compound, space group, case, theory, remark, result
zinc-blende BN, -, "complex of an oxygen atom occupying a nitrogen lattice site and a carbon atom occupying a nitrogen lattice site (ON–CN), charge +1, spin 1/2, about C1 symmetry, nucleus: O with 4 B at 1.61 to 1.67 Å, part of the defect, 2.58 Å from the atom with the most spin", PBEsol on HSE06 geometries, -, isotropic ¹⁷O hyperfine coupling a 0.66 MHz; axial ¹⁷O hyperfine coupling b (A∥ = a + 2b) -0.47 MHz; quadrupole coupling eQVzz/h of ¹⁷O 0.95 MHz; net spin on the atom (in its Voronoi cell) 0.002 electrons
wurtzite ZnO, P6_3mc, "platinum atom occupying a zinc lattice site (PtZn), charge -1, spin 1/2, about Cs symmetry, nucleus: O with 3 Zn at 1.90 to 2.01 Å and 1 Pt at 2.04 Å, 2.04 Å from the atom with the most spin, mean of 2 alike", PBEsol on HSE06 geometries, -, isotropic ¹⁷O hyperfine coupling a -6.46 MHz; axial ¹⁷O hyperfine coupling b (A∥ = a + 2b) -6.66 MHz; quadrupole coupling eQVzz/h of ¹⁷O -2.82 MHz; net spin on the atom (in its Voronoi cell) 0.042 electrons
monoclinic HfO2, P21/c, "Nb on Hf's site next to Y on Hf's site, charge -1, spin 1/2, about C1 symmetry, nucleus: O with 1 Nb at 2.02 Å and 2 Hf at 2.07 to 2.12 Å, 2.02 Å from the atom with the most spin", DD-PBE0 on HSE06 geometries, -, isotropic ¹⁷O hyperfine coupling a 3.48 MHz; axial ¹⁷O hyperfine coupling b (A∥ = a + 2b) -3.75 MHz; net spin on the atom (in its Voronoi cell) 0.032 electrons
α-Al2O3, -, "ruthenium atom occupying an aluminum lattice site (RuAl), charge +1, spin 1, about C1 symmetry, nucleus: O with 3 Al at 1.85 to 2.00 Å and 1 Ru at 1.96 Å, 1.96 Å from the atom with the most spin", hybrid DFT (HSE06), -, isotropic ¹⁷O hyperfine coupling a -3.65 MHz; axial ¹⁷O hyperfine coupling b (A∥ = a + 2b) -6.37 MHz; quadrupole coupling eQVzz/h of ¹⁷O -3.74 MHz; field-gradient asymmetry η 0.55; net spin on the atom (in its Voronoi cell) 0.065 electrons; net s spin on the atom (in its PAW sphere) 0.001 electrons
β-Ga2O3, C2/m, "complex of a germanium atom occupying a gallium lattice site and a beryllium atom occupying a gallium lattice site (GeGa–BeGa), charge +1, spin 1/2, on the Ga site with 4 O at a mean 1.84 Å and the Ga site with 4 O at a mean 1.84 Å, about C1 symmetry, nucleus: O with 1 Be at 1.60 Å and 2 Ga at 1.84 to 1.95 Å, 2.65 Å from the atom with the most spin", hybrid DFT (HSE06), -, isotropic ¹⁷O hyperfine coupling a -4.48 MHz; axial ¹⁷O hyperfine coupling b (A∥ = a + 2b) -5.37 MHz; quadrupole coupling eQVzz/h of ¹⁷O 5.62 MHz; field-gradient asymmetry η 0.37; net spin on the atom (in its Voronoi cell) 0.029 electrons; net s spin on the atom (in its PAW sphere) 0.001 electrons
m-ZrO2, -, "complex of a niobium atom occupying a zirconium lattice site and a germanium atom occupying a zirconium lattice site (NbZr–GeZr), charge 0, spin 1/2, about C1 symmetry, nucleus: O with 1 Nb at 2.07 Å and 2 Zr at 2.11 to 2.20 Å, 2.6 Å from the atom with the most spin", PBEsol on HSE06 geometries, this charge is never the stable one, isotropic ¹⁷O hyperfine coupling a -41.7 MHz; axial ¹⁷O hyperfine coupling b (A∥ = a + 2b) -6.88 MHz; quadrupole coupling eQVzz/h of ¹⁷O -1.18 MHz; net spin on the atom (in its Voronoi cell) 0.060 electrons
α-quartz SiO2, P3_221, "complex of the oxygen self-interstitial and a sulfur atom occupying an oxygen lattice site (O_i–S_O), charge -1, spin 1/2, about C1 symmetry, nucleus: O with 2 Si at 1.60 to 1.64 Å, 3.03 Å from the atom with the most spin", r2SCAN on HSE06 geometries, this charge is never the stable one; in a test radical the isotropic part was over 25% off the all-electron value, isotropic ¹⁷O hyperfine coupling a -2.51 MHz; axial ¹⁷O hyperfine coupling b (A∥ = a + 2b) -1.65 MHz
wurtzite GaN, P6_3mc, "complex of an oxygen atom occupying a nitrogen lattice site and a lithium atom occupying a gallium lattice site (ON–LiGa), charge +1, spin 1, about C1 symmetry, nucleus: O with 1 Li at 1.91 Å and 3 Ga at 1.95 to 1.98 Å, part of the defect, 3.45 Å from the atom with the most spin", hybrid DFT (HSE06), -, isotropic ¹⁷O hyperfine coupling a -0.09 MHz; axial ¹⁷O hyperfine coupling b (A∥ = a + 2b) -0.44 MHz; quadrupole coupling eQVzz/h of ¹⁷O 4.01 MHz; field-gradient asymmetry η 0.01; net spin on the atom (in its Voronoi cell) 0.006 electrons; net p spin on the atom (in its PAW sphere) 0.006 electrons
ZrSiO4, I41/amd, "vacancy of O next to interstitial H, charge -2, spin 1/2, about C1 symmetry, nucleus: O with 1 Si at 1.62 Å and 2 Zr at 2.10 to 2.29 Å, 2.29 Å from the atom with the most spin", DD-PBE0 on HSE06 geometries, -, isotropic ¹⁷O hyperfine coupling a -3.97 MHz; axial ¹⁷O hyperfine coupling b (A∥ = a + 2b) -3.37 MHz; quadrupole coupling eQVzz/h of ¹⁷O -3.22 MHz; net spin on the atom (in its Voronoi cell) 0.034 electrons
cubic Y2O3, -, "complex of a hydrogen interstitial defect and an aluminum atom occupying an yttrium lattice site (H_i–Al_Y), charge 0, spin 1/2, on the Y site with 6 O at a mean 2.28 Å, about C1 symmetry, nucleus: O with 4 Y at 2.25 to 2.29 Å, 2.59 Å from the atom with the most spin", PBEsol on HSE06 geometries, this charge is never the stable one, isotropic ¹⁷O hyperfine coupling a -9.54 MHz; axial ¹⁷O hyperfine coupling b (A∥ = a + 2b) -7.25 MHz; quadrupole coupling eQVzz/h of ¹⁷O -0.81 MHz; net spin on the atom (in its Voronoi cell) 0.045 electrons
hexagonal La2O3, P-3m1, "complex of a germanium atom occupying a lanthanum lattice site and a germanium atom occupying a lanthanum lattice site (GeLa–GeLa), charge +1, spin 1/2, about C1 symmetry, nucleus: O with 5 La at 2.42 to 2.82 Å, 3.31 Å from the atom with the most spin, mean of 2 alike", PBEsol on HSE06 geometries, this charge is never the stable one, isotropic ¹⁷O hyperfine coupling a -8.45 MHz; axial ¹⁷O hyperfine coupling b (A∥ = a + 2b) -4.10 MHz; quadrupole coupling eQVzz/h of ¹⁷O 1.07 MHz; net spin on the atom (in its Voronoi cell) 0.034 electrons
Ga1 In1 O4 Zn1, P2/m, "tungsten atom occupying an indium lattice site (WIn), Ga and Zn ordered in rows, charge +2, spin 1/2, on the In site with 6 O at a mean 2.19 Å, about Ci symmetry, nucleus: O with 1 Ga at 2.03 Å, 1 W at 2.04 Å and 2 In at 2.29 to 2.30 Å, 2.04 Å from the atom with the most spin, mean of 2 alike", hybrid DFT (HSE06), sensitive to the k-mesh, isotropic ¹⁷O hyperfine coupling a -1.46 MHz; axial ¹⁷O hyperfine coupling b (A∥ = a + 2b) -4.03 MHz; quadrupole coupling eQVzz/h of ¹⁷O 1.44 MHz; field-gradient asymmetry η 0.84; net spin on the atom (in its Voronoi cell) 0.036 electrons; net p spin on the atom (in its PAW sphere) 0.004 electrons
Hf1 O4 Zr1, Pc, "complex of a titanium atom occupying a hafnium lattice site and an aluminum atom occupying a zirconium lattice site (TiHf–AlZr), polar orthorhombic phase, Hf and Zr in alternate (001) planes, charge -2, spin 1/2, about C1 symmetry, nucleus: O with 1 Ti at 2.03 Å, 1 Zr at 2.06 Å and 1 Hf at 2.11 Å, 2.03 Å from the atom with the most spin", r2SCAN on HSE06 geometries, in a test radical the isotropic part was over 25% off the all-electron value, isotropic ¹⁷O hyperfine coupling a 2.96 MHz; axial ¹⁷O hyperfine coupling b (A∥ = a + 2b) -1.63 MHz
sinoite (Si2N2O), -, "complex of a phosphorus atom occupying a silicon lattice site and a carbon atom occupying a nitrogen lattice site (PSi–CN), charge +1, spin 1/2, about C1 symmetry, nucleus: O with 2 Si at 1.62 to 1.63 Å, 2.82 Å from the atom with the most spin", hybrid DFT (HSE06), -, isotropic ¹⁷O hyperfine coupling a -5.28 MHz; axial ¹⁷O hyperfine coupling b (A∥ = a + 2b) -3.58 MHz; quadrupole coupling eQVzz/h of ¹⁷O -5.32 MHz; field-gradient asymmetry η 0.13; net spin on the atom (in its Voronoi cell) 0.020 electrons; net s spin on the atom (in its PAW sphere) 0.001 electrons
anatase TiO2, I4_1/amd, "chromium atom occupying a titanium lattice site (CrTi), charge -1, spin 3/2, about D2d symmetry, nucleus: O with 2 Ti at 1.90 to 1.91 Å and 1 Cr at 1.98 Å, 1.98 Å from the atom with the most spin, mean of 2 alike", PBEsol on HSE06 geometries, -, isotropic ¹⁷O hyperfine coupling a 1.60 MHz; axial ¹⁷O hyperfine coupling b (A∥ = a + 2b) 1.31 MHz; quadrupole coupling eQVzz/h of ¹⁷O 1.54 MHz; net spin on the atom (in its Voronoi cell) 0.018 electrons
α-quartz GeO2, P3_121, "complex of an oxygen-site vacancy and a fluorine atom occupying an oxygen lattice site (VO–FO), charge 0, spin 1/2, about C1 symmetry, nucleus: O with 2 Ge at 1.73 to 1.78 Å, 1.78 Å from the atom with the most spin, the higher in isotropic coupling's size of 2 such", r2SCAN on HSE06 geometries, this charge is never the stable one; in a test radical the isotropic part was over 25% off the all-electron value, isotropic ¹⁷O hyperfine coupling a -61.9 MHz; axial ¹⁷O hyperfine coupling b (A∥ = a + 2b) -12.7 MHz